the reaction Mo(CO)2(NO)* → Mo(CO)2* + NO* on Mo(110) was studied in harmonic transition-state theory on optB88-vdW//rev-vdW-DF2 (remark: the same calculation in rev-vdW-DF2 missed its lab check on barriers; the barrier may be far too high, as the path may not begin at the reactant's lowest pose; no saddle, as the path falls straight to the products), where its log10(k1/s⁻¹), forward step, T = 200 °C equals 7.4, its log10(k1/s⁻¹), forward step, T = 300 °C equals 8.2, its log10(k1/s⁻¹), forward step, T = 400 °C equals 8.8 and its log10 of the reverse rate constant in s⁻¹ at 300 °C, per site at unit coverages equals 8.7.
the elementary step CH₃C(C)O* + O* → CH₂C(C)O* + OH* on Ru(101̄5) was studied in harmonic transition-state theory on r2SCAN+rVV10//rev-vdW-DF2 (remark: the same calculation in rev-vdW-DF2 missed its lab check on barriers), where its log10 of the forward rate constant in site⁻¹ s⁻¹ at 200 °C and unit coverages equals -1.0, its log10 of the forward rate constant in site⁻¹ s⁻¹ at 300 °C and unit coverages equals 1.4, its log10 of the forward rate constant in site⁻¹ s⁻¹ at 400 °C and unit coverages equals 3.1 and its log10 of the reverse rate constant in s⁻¹ at 300 °C, per site at unit coverages equals 1.7.
the surface reaction CH₂CH₂OH_ads → CH₂CHOH_ads + H_ads on single-crystal Cu(111) was studied in harmonic transition-state theory on r2SCAN+rVV10//rev-vdW-DF2 (remark: the same calculation in rev-vdW-DF2 missed its lab check on barriers), where its log10(k1/s⁻¹), forward step, T = 200 °C equals 5.8, its log10(k1/s⁻¹), forward step, T = 300 °C equals 7.2, its log10(k1/s⁻¹), forward step, T = 400 °C equals 8.1 and its log10 of the reverse rate constant in s⁻¹ at 300 °C, per site at unit coverages equals 5.8.
Within harmonic transition-state theory on rev-vdW-DF2, the fragmentation of adsorbed CHCHCHCCH into CHCHCH and CHC adspecies on Si-terminated TaSi₂(101̄2) (remark: this method missed its lab check on barriers) is found to have a log10(k1/s⁻¹), forward step, T = 200 °C of 0.2, a log10(k1/s⁻¹), forward step, T = 300 °C of 2.5, a log10(k1/s⁻¹), forward step, T = 400 °C of 4.1 and a log10 of the reverse rate constant in s⁻¹ at 300 °C, per site at unit coverages of -4.1.